First-principles data

At the PBEsol on HSE06 geometries level, Cd(Ga)–In(Ga) in GaN (charge +1, spin 1, about C1 symmetry, nucleus: Ga with 4 N at 1.94 Å, 3.9 Å from the atom with the most spin) shows a CQ(⁶⁹Ga) of 5.74 MHz and a Voronoi spin population of the atom of 0.001 electrons. According to DD-PBE0 on HSE06 geometries, Mg(Ga)–Zn(Ga) in monoclinic Ga₂O₃ (charge 0, spin 1, on the Ga site with 4 O at a mean 1.84 Å and the Ga site with 6 O at a mean 2.00 Å, about C1 symmetry, nucleus: Ga with 4 O at 1.81 to 1.89 Å, 1.89 Å from the atom with the most spin) (remark: the ground state is unsure) has a CQ(⁶⁹Ga) of 27.8 MHz and a Voronoi spin population of the atom of -0.006 electrons.